Computed values

We ran GGA-PBEsol on monoclinic WGe2SiO8 [C2] and found that its average distance from the W site to its 4 nearest neighbors is 1.869 Å.